BeMgO<sub>2</sub> in I-42d; HSE06; calculated band gap: 6.54 eV
wurtzite-derived Mg2SbN3 in Cmc21; HSE06; calculated E<sub>g</sub> (direct): 2.70 eV
Mg<sub>6</sub>NbO<sub>8</sub> in Cmmm; r2SCAN; total magnetic moment per atom: 0.00 μ_B/atom
Al<sub>2</sub>BiLaMo<sub>2</sub>O<sub>12</sub> in Pc; r²SCAN+U; total magnetic moment per atom: 0.00 μ_B/atom
MnNiO<sub>2</sub> in R-3m, temperature: 300, grain: 20; HSE06 (remark: without scattering by spins); largest eigenvalue of the κ<sub>l</sub> tensor at 300 K (HSE06 + BTE): 17.90 W/(m K); average isotopically pure lattice thermal conductivity at 300 K (BTE, HSE06): 16.66 W/(m K); lattice thermal conductivity along the a axis at 300 K from the Boltzmann transport equation with HSE06: 15.78 W/(m K); lattice contribution to the thermal conductivity along b at 300 K (Boltzmann transport, HSE06 hybrid functional): 15.78 W/(m K); lattice thermal conductivity along the c axis at 300 K (BTE, HSE06): 17.90 W/(m K)
barium perrhenate in P31m; r2SCAN (remark: without LO-TO splitting); highest phonon wavenumber at q = 0 (without LO–TO splitting): 1024 cm^-1
barium gallate in P2<sub>1</sub>; r2SCAN; formation energy from the elements: -2.43 eV atom⁻¹
LaAsO4 in I41/amd, (100) surface; r2SCAN; ionization potential (IP): 7.43 eV
F<sub>2</sub>MoO<sub>16</sub>ReW<sub>4</sub> in C2/m; r2SCAN; formation energy from the elements: -2.27 eV atom⁻¹
Lu<sub>2</sub>O<sub>6</sub>W in C2/c, temperature: 300; Boltzmann equation in PET-MAD, on a structure that the potential relaxed and DFT didn't; ratio of coherences' conductivity κ<sub>C</sub> to total lattice thermal conductivity at 300 K (Boltzmann equation, machine-learned force field): 37.98 %; four-phonon scattering rate normalized to the total rate for heat-carrying phonons at 300 K (BTE with MLP force constants): 6.1 %; Λ at κ<sub>cum</sub>/κ<sub>L</sub> = 0.5 (MLP-based phonon BTE, 300 K): 3.8 nm; MLIP lattice thermal conductivity in the a direction at 300 K from the phonon BTE: 1.51 W/(m K); lattice thermal conductivity along the b axis at 300 K from the Boltzmann transport equation with a machine-learning potential: 1.31 W/(m K); MLIP-based BTE lattice thermal conductivity along c at 300 K: 1.83 W/(m K)
AgCsCuNbTe<sub>4</sub> in Ama2; r²SCAN+rVV10; mean atomic volume: 33.6 Å3/atom
(010) HfO<sub>4</sub>Sn surface in Pmc2<sub>1</sub>; r2SCAN; E<sub>surf</sub>: 0.89 J m⁻²
C<sub>2</sub>Nd<sub>2</sub>Re in Pnma; phonons alone in r²SCAN, at 300 K; electron MFP at 300 K from r²SCAN: 5.2 nm
K2Sn2O3 in I213, (110) surface; r2SCAN (remark: may be polar); E<sub>surf</sub>: 0.56 J m⁻²
CaMg<sub>2</sub>Se<sub>3</sub> in P-3m1, temperature: 300, grain: 20; Boltzmann equation in r²SCAN+rVV10; isotropic average of the lattice thermal conductivity tensor at 300 K (Boltzmann transport, r2SCAN meta-GGA): 5.83 W/(m K); 300 K lattice thermal conductivity (LTC) in the lowest-κ direction from r2SCAN Boltzmann transport calculations: 5.55 W/(m K); ratio of maximum to minimum directional lattice thermal conductivity at 300 K from the Boltzmann transport equation with the r2SCAN functional: 1.15; r2SCAN BTE mode-averaged phonon linewidth normalized by frequency at 300 K: 2.52 %; proportion of κ<sub>L</sub> due to wave-like phonon tunnelling at 300 K (Boltzmann equation, r2SCAN): 4.22 %; average lattice thermal conductivity at 300 K for a grain size of 20 nm (r2SCAN+rVV10): 2.8 W/(m K)
TlHfO(AsO4) in Pna21; r2SCAN; formation energy from the elements: -2.24 eV atom⁻¹
Os<sub>2</sub>P<sub>2</sub>Th in Pnma; r2SCAN; direction-averaged CLTE at 300 K (full QHA with r2SCAN): 6.9 ppm/K; fraction of the positive contribution to thermal expansion canceled by modes with negative Grüneisen parameters at 300 K (r2SCAN): 0.00 %
CoNi<sub>3</sub>P<sub>8</sub> in R-3; PBEsol; electron-phonon-coupling-weighted log-average phonon energy: 27.9 meV; clean-limit London penetration depth: 65 nm; ξ<sub>0</sub> (clean limit): 482 nm; product λ⟨ω²⟩ of EPC constant and mean square phonon frequency: 510 meV²
Ag2MgTe2 in P42/nmc; DD-r²SCANH with spin-orbit coupling; E<sub>g</sub>^dir − E<sub>g</sub> (DD-r2SCANH): 0.00 eV
Cu6Mn2S5 in Cc; r2SCAN; mean atomic volume: 16.6 Å3/atom
AuInSiTe<sub>4</sub> in C2; strained cells' stresses (r²SCAN); longitudinal elastic modulus (AMSET input): 24 GPa
(310) InS<sub>4</sub>Sc<sub>2</sub> surface in Fd-3m; r2SCAN; work function φ: 4.11 eV
Ag<sub>8</sub>Nb<sub>3</sub>O<sub>13</sub>Sr<sub>3</sub>Ti in P-1, wavelength: 633, thickness: 10; r²SCAN+rVV10; color coordinate a*: 18; yellowness (b*): 27; CIELAB chroma C*<sub>ab</sub>: 32; solar absorptivity of a planar surface: 53 %; daylight transmittance at a film thickness of 10 nm: 56 %; energy width of the hyperbolic regime: 1.72 eV
Al5Nb3O12 in P-3c1, gap: HSE06, wavelength: 589, thickness: 500; r²SCAN with independent particles and HSE06's gap, at 589 nm; refractive index n at 589 nm (below the direct band gap): 2.59; Δn at 589 nm (for hν < direct E<sub>g</sub>): 0.839